r²SCAN run on scandium carbodiimide (space group R-3c, no. 167), point defect Ag_i finished: change of the cell's net moment with one Ag atom added = 1 μB